Calculated properties

Ni5Al3 (space group Cmmm), stoichiometric composition, lattice parameter a smaller than b by r2SCAN + transition-state theory with r2SCAN vibrations (remark: this method missed its lab check on diffusion in compounds; a lower path may exist) → local Arrhenius slope at 300 °C, as an activation energy, of the net-transport (not tracer) diffusivity of Al in the a direction 3.82 eV, log10 of the mass-transport (non-tracer) diffusion coefficient of Al along the a axis in cm²/s at 100 °C -51.7, log10 of the mass-transport (non-tracer) diffusion coefficient of Al along the a axis in cm²/s at 300 °C -33.8, log10 of the mass-transport (non-tracer) diffusion coefficient of Al along the a axis in cm²/s at 400 °C -28.8, pre-exponential term D0 of Al diffusion along [100] (net transport, not tracer) 0.6 cm²/s, Va of D_Al parallel to the a-axis (net-transport diffusivity, not tracer) 0.94 atomic volumes
hydrolysis of the Si–N bond in the SiCN cluster model Si(CH3)3-NHSiH3 by H2O in aqueous solution, direct pathway with no adduct intermediate, in pure water, 3 extra water molecules treated explicitly by ωB97M-V/SMD//B3LYP-D4 (remark: this method missed its lab check; the change with temperature is unreliable; ωB97M-V's Si-N barriers are far below those from measured etch rates) → Gibbs free energy barrier at 80 °C (largest rise from the reactants or any preceding minimum) 130.1 kJ mol⁻¹, log10 of the pseudo-first-order Eyring rate constant per bond in s⁻¹ at 80 °C in pure water -6.4, Gibbs free energy barrier at 160 °C (largest rise from the reactants or any preceding minimum) 143.9 kJ mol⁻¹, log10 of the pseudo-first-order Eyring rate constant per bond in s⁻¹ at 160 °C in pure water -4.4
the gas-phase reaction GeH3(iBu) → GeH4 + Me2C=CH2 by ωB97M-V//PBE0-D3(BJ) (remark: not checked against measurements) → one-step enthalpy of the transition state relative to the reactants at 298 K 367.5 kJ mol⁻¹, one-step activation free energy at 298 K and 1 bar 370 kJ mol⁻¹, one-step activation free energy at 500 K and 1 bar 371 kJ mol⁻¹, one-step activation free energy at 700 K and 1 bar 371 kJ mol⁻¹
free-standing ZrO2 slab (parent phase: tetragonal P42/nmc, orientation: (100), cation layers: 12), indices defined for lattice constants 3.6, 3.6, 5.2 Å, nothing adsorbed by r2SCAN+rVV10 (remark: the same calculation in HSE06 missed its lab check; the k-mesh can miss a band edge) → IE from the bulk valence band edge (two-face mean) 6.21 eV
single adatom of Ru on the W(110) substrate capped with one pseudomorphic Ag layer by transition-state theory on r2SCAN+rVV10 (remark: not checked against measurements; the clean slab's structure differs between functionals; the added element's arrangement is assumed) → k_hop per path along the easiest direction (T = 25 °C) 4.3e+07 s⁻¹, k_hop per path along the easiest direction (T = 100 °C) 3.8e+08 s⁻¹, k_hop per path along the easiest direction (T = 250 °C) 4.6e+09 s⁻¹, k_hop per path along the easiest direction (T = 400 °C) 1.8e+10 s⁻¹
Cu2Al3 (space group P-3m1), off-center substitutional O at the Cu site by r2SCAN + defect scattering theory (remark: not checked against measurements; another form has nearly the same energy) → average residual resistivity per at.% over crystal directions, dilute limit 25.5 μΩ cm per at.%, specific residual resistivity along the a axis (dilute limit) 23.4 μΩ cm per at.%, out-of-plane (c-axis) residual resistivity per at.%, dilute limit 29.7 μΩ cm per at.%
layered hexagonal AlN alloyed with Sc (25% of the cation sublattice), flat layers imposed, in-plane cell vectors of the wurtzite phase's (0001) plane scaled by -3% biaxial strain, one special quasi-random Al36Sc12N48 cell by HSE06 on r2SCAN+rVV10 geometries (remark: this method missed its lab check) → calculated band-gap energy (counting any defect levels) 2.95 eV
gas-phase ion-pair formation e⁻ + MoCpCl(CO)2 → MoCp(CO)2⁺ + Cl⁻ + e⁻ by PBE0-D3(BJ)//ωB97X-D3(BJ) (remark: not checked against measurements; a ground state's spin is unsure) → thermochemical reaction threshold ΔE(0 K) 7.30 eV